Computed values

In2GaAl2Sb5 [Cm] by PBEsol => m_e* 0.03 m0
MgSiAs2 [Pna21] by GLLB-SC => m_e* 0.41 m0
ZnSiO3 [Imm2], -2% uniaxial strain along [010] by PBE => m_e* 0.32 m0
ScBiAl2O6 [R32] by PBEsol => m_e* 0.47 m0
ScPb2NbO6 [Amm2], -4.5% biaxial strain in the (100) plane by r2SCAN => m_e* 1.22 m0
KSnP [P63mc] by r2SCAN (remark: doubtful) => m_e* 0.34 m0
Ba2ZrSnO6 [Fm-3m], at 8 GPa by PBEsol => m_e* 0.46 m0
YAl3InN5 [Imm2], on the lattice of YSc3InN5 by r2SCAN => m_e* 0.15 m0
Ga2BSbAs2 [P3m1] by r2SCAN => m_e* 0.20 m0
ZrSiC2 [P3m1] by PBE (remark: doubtful: the gap is so narrow that the bands may be inverted) => m_e* 0.58 m0
ordered WSe1.75S0.25 [Cm], -3% biaxial strain in the (001) plane, other dimensions held by GFN1-xTB (tight binding) (remark: doubtful) => m_e* 0.48 m0
Na2SO4-V by RPBE => m_e* 0.54 m0
CdB2ZrO6 [R-3], -1% biaxial strain in the (0001) plane by PBE => m_e* 0.68 m0
LaBiLu2O6 [P-3m1] by PBE => m_e* 0.52 m0
ordered WS0.75Se1.25 [P3m1], +0.75% uniaxial strain along [0001] by r²SCAN+D3(BJ) => m_e* 0.41 m0
GeSi2N4 [P21/m], +0.5% biaxial strain in the (010) plane by GFN1-xTB (tight binding) => m_e* 0.98 m0
SnGeSTe [R3m], +2.25% shear strain between [1-100] and [0001] by r²SCAN+rVV10 => m_e* 0.18 m0
Ca2PI [R-3m], +2.4% uniaxial strain along [11-20] by WC (remark: doubtful) => m_e* 0.48 m0
KVH3 [Pm-3m] by LDA (VWN) => m_e* 0.99 m0
Ta2O5 [Cm], +3% shear strain between [010] and [001] by PBEsol => m_e* 2.54 m0
Ga2Al3As5 [I-4m2], at 6 GPa by TPSS (remark: doubtful) => m_e* 0.33 m0
ZrSiO4 [I41/amd] by WC (remark: doubtful) => m_e* 4.69 m0
B4N3P [Amm2] by vdW-DF2 => m_e* 0.41 m0
TiSn2S6 [P-3m1] by PBE+D3(BJ) => m_e* 0.98 m0
YInGa2O6 [P-3m1] by LDA => m_e* 0.29 m0
6H-SiC [P63mc], +1% uniaxial strain along [11-20], other dimensions held by GFN1-xTB (tight binding) (remark: doubtful) => m_e* 0.61 m0 [expt.: unstrained SiC (6H, P63mc): electron mass = 0.69 m_e]
SnSiC2 [P3m1] by GLLB-SC => m_e* 0.34 m0
Ba3Ti2SnO9 [Cmmm], +2.4% uniaxial strain along [100] by PBE => m_e* 2.34 m0
MgHf2O5 [Cmcm] by LAK => m_e* 0.50 m0
Cd3F2Br4 [I4/mmm] by PBEsol => m_e* 0.26 m0
GaN, two-dimensional structure by PBE => m_e* 0.24 m0
BaNCTeCl [P21/m], +2.4% biaxial strain in the (100) plane by PBE => m_e* 1.78 m0